First-principles data

Formula & Symmetry & Case & Functional & Remark & Result & observed \\
\hline
AlCo2Pr2 & No. 15 & - & r²SCAN & - & absorption cross section per unit volume of a small sphere in water from 400 to 700 nm 14 μm²/μm³; absorption cross section per unit volume of a small sphere in water from 700 to 1350 nm 4.0 μm²/μm³ & - \\
ScY2Te4 & No. 12 & - & r²SCAN+rVV10 & - & stiffness matrix element C46 8.6 GPa & - \\
ordered Hf0.5Zr0.5Ni5 & No. 47 & - & r²SCAN & - & E_form -0.27 eV atom⁻¹ & - \\
BaCrAs2O8 & No. 12 & - & r²SCAN+U & - & electron effective mass mn* (density of states) 5.9 m0; Nc at 300 K 3.6e+20 cm^-3; gap to the next-higher conduction band in the same spin channel 1.89 eV; hole eff. mass 7.6 m0; valence band DOS mass 5.9 m0; effective valence band density of states (300 K) 3.6e+20 cm^-3 & - \\
Fe13La3B2 & No. 191 & - & r²SCAN & - & PDOS(EF) of lanthanum 5d orbitals per eV per atom of La 0.34; PDOS(EF) of lanthanum 4f orbitals per eV per atom of La 0.066; PDOS(EF) of iron 3d orbitals per eV per atom of Fe 0.57; PDOS(EF) of boron 2p orbitals per eV per atom of B 0.22 & - \\
AlIr2La2 & No. 64 & 193Ir Mössbauer spectrum & r²SCAN & - & iridium isomer shift referenced to metallic iridium 1.47 mm/s & - \\
Mo3Nb2 & No. 139 & - & r²SCAN & - & L* 82; a* (CIELAB colour) 1; CIELAB b* 0.00; CIELAB chroma C* 1 & - \\
ordered In0.125Ga0.875N & No. 8 & - & r²SCAN & - & per-atom electron population of the occupied In(5s) states 0.7; barycentre of the filled part of the In 5s band referenced to the valence band edge Ev -5.96 eV; per-atom electron population of the occupied In(5p) states 1.0; barycentre of the filled part of the In 5p band referenced to the valence band edge Ev -3.10 eV; per-atom electron population of the occupied Ga(4s) states 0.8; barycentre of the filled part of the Ga 4s band referenced to the valence band edge Ev -7.24 eV & - \\
SnNbZr & No. 139 & - & r²SCAN & - & plasma energy 3.86 eV; rms Fermi velocity ⟨v_F²⟩^(1/2) 4.91 ×10⁵ m/s; ρλ 17.1 ×10⁻¹⁶ Ω m²; lowest plasma frequency ωp 3.43 eV; plasma frequency along the direction where it is highest 4.05 eV; ρλ product along the best axis 16.0 ×10⁻¹⁶ Ω m² & - \\
Nb2RuPt6 & C2/m & - & r²SCAN & - & DOS at the Fermi level 0.57 per eV per atom & - \\
Au(SeO3)Cl & P-1 & - & r²SCAN+rVV10 & - & bandgap pressure coefficient αP -44.2 meV/GPa; calculated volume deformation potential of the band gap aV 0.95 eV; calculated volume deformation potential of the minimum direct band gap 0.41 eV; modulus of hydrostatic compression 21.6 GPa & - \\
Ga2MnCl4 & No. 55 & - & HSE06 & - & calculated direct band gap 3.29 eV & - \\
GaLiFr2F6 & No. 164 & - & r²SCAN + spin-orbit coupling & - & spin splitting of the valence band 0.00 meV; k-linear spin-splitting coefficient of the valence band 0.00 eV Å; spin splitting of the conduction band 0.00 meV; conduction-band spin-splitting coefficient α 0.00 eV Å & - \\
C13H18ClNO & P-1 & - & r²SCAN+rVV10 & - & NN C–H separation 1.08 Å; NN C–O separation 1.22 Å; NN C–N separation 1.38 Å; smallest carbon–carbon separation d_min 1.39 Å; NN N–Cl separation 1.74 Å & - \\
Co6TiAs4 & No. 187 & - & r²SCAN & - & main component Vzz of the EFG tensor at Ti -0.27 ×10²¹ V/m²; Ti-site field-gradient asymmetry parameter 0.00; Ti NQCC (absolute value) 1.63 MHz; highest zero-field quadrupole resonance frequency of the Ti nuclei 0.349 MHz & - \\
Ba2MnTaO6 & Pnma & - & r²SCAN+U & - & average volume per atom 13.4 Å^3/atom & - \\
FeTeCl7 & P1 & - & r²SCAN+U+rVV10 & - & average Bader volume of Fe 11.4 Å³; average Bader volume of Te 18.7 Å³; average Bader volume of Cl 31.8 Å³ & - \\
In3MgY3Te8 & No. 166 & - & r²SCAN+rVV10 & - & average partial charge on yttrium by Bader partitioning 1.81 e; average partial charge on magnesium by Bader partitioning 1.65 e; average partial charge on indium by Bader partitioning 0.69 e; average partial charge on tellurium by Bader partitioning -1.14 e & - \\
KClO3 phase II & R3m & - & r²SCAN & - & E_form -0.80 eV atom⁻¹ & KClO3 (monoclinic, P21/m): formation enthalpy = -93.5 kcal/mol, or -0.8109 eV/atom (298 K) \\
Ni3O5B & No. 10 & - & HSE06 & - & largest sphere-integrated Ni moment magnitude 1.67 μB & - \\
LaRh3Zn2 & P6/mmm & - & r²SCAN & metallic, and in good metals electrons carry most of the heat & ratio of bulk to shear moduli (K/G) 2.38; longitudinal acoustic velocity 4.96 km/s; shear wave velocity 2.57 km/s; Debye velocity 2.88 km/s; θ_Debye 332 K; glass limit of κ_lat 0.84 W/m·K & - \\
Pu2CaB10O19 & No. 5 & - & HSE06 & - & calculated direct band gap 3.63 eV & - \\
Pu3Pb & Pm-3m & - & r²SCAN & - & DOS at the Fermi level 2.31 per eV per atom & - \\
CrV11B8 & No. 10 & - & r²SCAN & - & E_form -0.78 eV atom⁻¹ & - \\
PaTlS3 & No. 148 & - & r²SCAN+rVV10 & - & per-atom electron population of the occupied S(3p) states 4.4; barycentre of the filled part of the S 3p band referenced to the valence band edge Ev -2.34 eV & - \\
Ba6AsS2I3 & No. 12 & - & r²SCAN+rVV10 & - & average Bader volume of Ba 30.0 Å³; average Bader volume of As 46.0 Å³; average Bader volume of S 37.5 Å³; average Bader volume of I 51.3 Å³ & - \\
WNaBr6 & No. 15 & - & HSE06 & - & largest sphere-integrated W moment magnitude 0.67 μB & - \\
Fe10Sr10O27 & No. 25 & - & r²SCAN+U & - & average volume per atom 12.3 Å^3/atom & - \\
Al2PtMg3Y3 & No. 189 & - & r²SCAN & - & NN Mg–Pt separation 2.79 Å; NN Mg–Al separation 2.89 Å; NN Y–Pt separation 3.00 Å & - \\
AuMnCs2Br6 & No. 139 & - & r²SCAN+U+rVV10 & - & electron effective mass mn* (density of states) 1.8 m0; Nc at 300 K 5.9e+19 cm^-3; gap to the next-higher conduction band in the same spin channel 2.35 eV; ΔE from CBM to opposite-spin CBM 1.49 eV; hole eff. mass 0.71 m0; valence band DOS mass 1.8 m0 & - \\
PdCoLiO4 & No. 74 & - & r²SCAN+U & - & calculated energy band gap 1.71 eV & - \\
Zn12Tm & No. 139 & - & r²SCAN & metallic, and in good metals electrons carry most of the heat & Wiedemann–Franz estimate of κe at T = 300 K 73 W/m·K; ratio of bulk to shear moduli (K/G) 1.56; longitudinal acoustic velocity 4.69 km/s; shear wave velocity 2.76 km/s; Debye velocity 3.06 km/s; θ_Debye 369 K; glass limit of κ_lat 0.94 W/m·K & - \\